Calculated properties

| crystal | system | theory | remark | result |
|---|---|---|---|---|
| a-Al2O3 with OH coverage of 7.2 nm⁻² | C atom (in C3H9Si; bonded to 3 H and Si; one of 3 alike) of the adsorbed product of the step O-H* + SiMe3(NMe2) → O-SiMe3* + HNMe2, coverage = 0.90/nm2 | r2SCAN+rVV10 | one small patch, and a learned potential made the glass; the surface is metastable, as it has a lower form; the product may have lower forms | bonded C–H distance 1.09 angstrom; bonded C–Si distance 1.88 angstrom; z coordinate relative to the highest non-hydrogen atom of the slab without adsorbate 0.8 angstrom |
| pristine Mo(110) | C atom (bonded to H and 2 C, and to Mo of the surface; C-C 1.44 to 1.47 Å, C-surface Mo 2.15 Å) of intact adsorbed thiophene, coverage = 0.89/nm2 | r2SCAN+rVV10 | at best metastable, as a reacted form is lower | bonded C–H distance 1.08 angstrom; z coordinate relative to the highest non-hydrogen atom of the slab without adsorbate 2.2 angstrom |
| clean RuAl(110) | C atom (in C14H17Ru; bonded to 3 H and C; one of 2 alike) of reacted Ru(EtCp)2 (split into C14H17Ru (on Al and Ru) and H (on Ru)), coverage = 1.00/nm2 | r2SCAN+rVV10 | other products may be lower | bonded C–H distance 1.09 angstrom; bonded C–C distance 1.53 angstrom; z coordinate relative to the highest non-hydrogen atom of the slab without adsorbate 4.0 angstrom |
| clean CoSi2(111) surface with Si–Co–Si trilayer termination | C atom (bonded to 3 H and Pt; 5.5 Å above the adsorbate-free surface's top heavy atom; one of 2 alike) of intact adsorbed Pt(MeCp)Me3, coverage = 0.91/nm2 | r2SCAN+rVV10 | - | bonded C–H distance 1.09 angstrom; bonded C–Pt distance 2.05 angstrom |
| bare NiSi(010), in the setting Pnma, whose b is the shortest axis | C atom (bonded to 3 H and C; one of 2 alike) of intact adsorbed acetylacetone (enol), coverage 0.89 per nm² | r2SCAN+rVV10 | the thin slab distorts; the surface is metastable, as it has a lower form | bonded C–H distance 1.09 angstrom; bonded C–C distance 1.51 angstrom; z coordinate relative to the highest non-hydrogen atom of the slab without adsorbate 2.8 angstrom |
| a-InGaZnO4 with OH coverage of 6.9 nm⁻² | C atom (bonded to H and 2 C; one of 3 alike) of intact adsorbed MgCp2, coverage = 0.86/nm2 | r2SCAN+rVV10 | one small patch, and a learned potential made the glass; the surface is metastable, as it has a lower form; partly dissociated, with a bond stretched by over 18%; a bond of the surface opens | bonded C–H distance 1.08 angstrom; smallest bond length d(C–C) 1.39 angstrom; d_max(C–C) 1.42 angstrom; z coordinate relative to the highest non-hydrogen atom of the slab without adsorbate 0.5 angstrom |
| hydroxylated α-cristobalite SiO2(101) (single silanols, 4.9 OH/nm²) | C atom (in C9H23HfN3; bonded to 3 H and N; C-N 1.46 Å) of the adsorbed product of the step O-Hf(NEtMe)3* + H → O-Hf(NEtMe)2(NMeCHMe)* + H2 (earlier: Hf(NEtMe)4 binds at O-H and loses NEtMe as HNEtMe), coverage = 0.61/nm2 | r2SCAN+rVV10 | the product may have lower forms | bonded C–H distance 1.10 angstrom; z coordinate relative to the highest non-hydrogen atom of the slab without adsorbate 3.3 angstrom |
| (0001) face of ruthenium with 25% of its hcp hollows filled by oxygen in a 2×2 superstructure | C atom (in C2H5Zn; bonded to 2 H, C and Zn) of the adsorbed product of the step ZnEt2 → ZnEt* + Et*, coverage = 0.99/nm2 | r2SCAN+rVV10 | the product may have lower forms | bonded C–H distance 1.09 angstrom; bonded C–C distance 1.53 angstrom; bonded C–Zn distance 1.95 angstrom; z coordinate relative to the highest non-hydrogen atom of the slab without adsorbate 2.9 angstrom |